First-principles data

In-Ga-Zn oxide (amorphous, 2:3:1 metal atomic ratio), Ga atom (bonded to 4 O; 3.28 Å from the defect) at an O vacancy holding one H (charge +1; as H on metal; the missing O was bonded to 2 Ga and 1 Zn; nearest metals Ga at 1.7 Å, Zn at 2.2 Å, Ga at 2.2 Å, Zn at 2.8 Å and Ga at 3.2 Å) by HSE06 on r2SCAN geometries (remark: such values missed their lab check; a learned potential made the glass; includes a lasting rearrangement of the glass) -> quadrupole coupling C_Q of ⁷¹Ga 20.4 MHz
amorphous In-Ga oxide (In:Ga = 1:5), Ga atom (bonded to 4 O; 2.98 Å from the defect) at an O vacancy with two H 4.0 and 5.8 Å away (charge +2; as one H on metal and a hydroxyl; the missing O was bonded to 3 Ga; the metals nearest to the vacant site are Ga at 2.1 Å, Ga at 2.2 Å, Ga at 2.6 Å, Ga at 2.8 Å and Ga at 3.0 Å) by DFT-r2SCAN (remark: such values missed their lab check; a learned potential made the glass; includes a lasting rearrangement of the glass; the sign means little, as η is near 1) -> quadrupole coupling C_Q of ⁷¹Ga -18.9 MHz, field-gradient asymmetry η 0.94
amorphous Ga-Zn oxide (Ga:Zn = 2:1), Ga atom (bonded to 5 O at 1.85 to 1.98 Å), defect-free, quenched sample 5 by LAK on r2SCAN geometries (remark: such values missed their lab check; a learned potential made the glass) -> quadrupole coupling C_Q of ⁷¹Ga 28.8 MHz
amorphous oxide of Ga and Zn in the atomic ratio 5:1, Ga atom (bonded to 5 O; 3.36 Å from the defect) at an O vacancy (charge +2; the missing O was bonded to 3 Ga; nearest metals Ga at 1.7 Å, Ga at 2.4 Å, Ga at 2.7 Å, Ga at 2.9 Å and Ga at 3.2 Å) by DFT-r2SCAN (remark: such values missed their lab check; a learned potential made the glass) -> quadrupole coupling C_Q of ⁷¹Ga 21.5 MHz, field-gradient asymmetry η 0.72
In-Ga-Zn oxide (amorphous, 1:4:1 metal atomic ratio), Ga atom (bonded to 5 O at 1.87 to 2.03 Å), undefected host, quenched structure no. 8 by LAK on r2SCAN geometries (remark: such values missed their lab check; a learned potential made the glass) -> quadrupole coupling C_Q of ⁷¹Ga -13.4 MHz
amorphous Ga-Zn oxide (Ga:Zn = 1:1), Ga atom (bonded to 4 O and 1 H; to 4 O without the defect; 1.76 Å from the defect) at interstitial H (charge -1; as H on metal; nearest metals Zn at 1.7 Å, Ga at 1.8 Å, Zn at 2.6 Å, Ga at 2.7 Å and Zn at 2.7 Å) by DFT-r2SCAN (remark: such values missed their lab check; a learned potential made the glass; usually not the lowest form at this charge) -> quadrupole coupling C_Q of ⁷¹Ga -19.3 MHz, field-gradient asymmetry η 0.59
In-Ga-Zn oxide (amorphous, 1:3:6 metal atomic ratio), Ga atom (bonded to 5 O; 3.02 Å from the defect) at an O vacancy holding two H (charge 0; as two H on metals; the missing O was bonded to 3 In and 1 Zn; nearest metals Zn at 2.3 Å, In at 2.3 Å, In at 2.4 Å, In at 2.5 Å and In at 3.0 Å) by DFT-r2SCAN (remark: such values missed their lab check; a learned potential made the glass) -> quadrupole coupling C_Q of ⁷¹Ga -18.6 MHz, field-gradient asymmetry η 0.78
amorphous oxide of In and Ga in the atomic ratio 3:1, Ga atom (neighbours O at 1.84, 1.89, 1.96 and 2.04 Å; H at 1.69 Å; nearest metal In at 3.15 Å; 1.69 Å from the defect) at interstitial H (charge -1; as H on metal; nearest metals Ga at 1.7 Å, In at 2.0 Å, Ga at 2.6 Å, In at 3.6 Å and Ga at 3.7 Å) by LAK on r2SCAN geometries (remark: such values missed their lab check; a learned potential made the glass; usually not the lowest form at this charge) -> quadrupole coupling C_Q of ⁷¹Ga 10.7 MHz, field-gradient asymmetry η 0.51
amorphous Ga₂O₃ (a-Ga₂O₃), Ga atom (bonded to 4 O; 2.88 Å from the defect) at interstitial H (charge +1; as a hydroxyl; nearest metals Ga at 2.3 Å, Ga at 2.4 Å, Ga at 2.4 Å, Ga at 2.5 Å and Ga at 2.9 Å) by LAK on r2SCAN geometries (remark: such values missed their lab check; a learned potential made the glass) -> quadrupole coupling C_Q of ⁷¹Ga 18.3 MHz
amorphous oxide of In and Ga in the atomic ratio 1:1, Ga atom (with a share of the trapped electrons; neighbours O at 1.87, 1.89 and 1.89 Å; nearest metal Ga at 2.40 Å; 3.89 Å from the defect) at interstitial H (charge -1; as a hydroxyl; nearest metals Ga at 2.6 Å, In at 2.6 Å, In at 2.6 Å, Ga at 3.1 Å and In at 3.2 Å) by HSE06 on r2SCAN geometries (remark: such values missed their lab check; a learned potential made the glass; it may ionize in a larger cell; metals trap two of the electrons, and in HSE06 such forms are almost never as stable as charge +1; includes a lasting rearrangement of the glass) -> quadrupole coupling C_Q of ⁷¹Ga -21.0 MHz, field-gradient asymmetry η 0.84
In-Ga-Zn oxide (amorphous, 2:1:2 metal atomic ratio), Ga atom (bonded to 5 O at 1.84 to 2.10 Å), undefected host, quenched structure no. 6 by r2SCAN with semicore states (remark: such values missed their lab check; a learned potential made the glass) -> quadrupole coupling C_Q of ⁷¹Ga -23.7 MHz
amorphous oxide of In and Ga in the atomic ratio 1:2, Ga atom (bonded to 5 O at 1.83 to 2.00 Å), undefected host, quenched structure no. 4 by r2SCAN with semicore states (remark: such values missed their lab check; a learned potential made the glass) -> quadrupole coupling C_Q of ⁷¹Ga -14.8 MHz
amorphous oxide of In and Ga in the atomic ratio 2:1, Ga atom (neighbours O at 1.83, 1.86, 1.88, 1.98 and 2.28 Å; nearest metal Ga at 2.88 Å; 2.76 Å from the defect) at interstitial H (charge +1; as a hydroxyl; nearest metals Ga at 2.4 Å, In at 2.6 Å, Ga at 2.7 Å, In at 2.7 Å and Ga at 2.8 Å) by LAK on r2SCAN geometries (remark: such values missed their lab check; a learned potential made the glass) -> quadrupole coupling C_Q of ⁷¹Ga 22.1 MHz, field-gradient asymmetry η 0.64